Simulation summary

* Si(111), with one H on each top Si atom, etch step (*Si)Si(OH)3 + HCl(g) → *SiH + SiCl(OH)3(g) (HCl breaking the last Si-Si back bond), 1.15 nm² cell: r2SCAN+rVV10 (remark: not checked against measurements) binding energy of the reactant to the surface (negative if bound) -0.40 eV, energy of reaction for infinitely separated reactants and products -0.78 eV, relative energy of the adsorbed product state (separated reactants = 0) -1.05 eV, E_des of the gaseous product 0.27 eV